DFT results

crystal & system & theory & theoretical band gap [eV] & observed \\
\hline
413 MAX phase Ti$_4$AlN$_3$ & +1.6% biaxial strain in the (0001) plane & DFT (LDA) & 0.0 & unstrained Ti4AlN3 (P63/mmc): band gap = 0 eV (a metal, no gap) \\